Simulation summary

Crystal & Symmetry & Functional & Remark & ΔH$_{f}$ [eV atom⁻¹] \\
\hline
Ba$_{2}$InBi & Amm2, No. 38 & DFT-PBE & - & -0.68 \\
InAl$_{2}$GaO$_{6}$ & R3, No. 146 & DFT-PBE & doubtful: it includes the strain energy of another functional's geometry & -2.25 \\
AgW$_{3}$ & Fm-3m, No. 225 & vdW-DF-cx & - & 0.68 \\
Mg$_{2}$TiGeO$_{6}$ & R3, No. 146 & DFT-PBE & doubtful: it includes the strain energy of another functional's geometry & -2.46 \\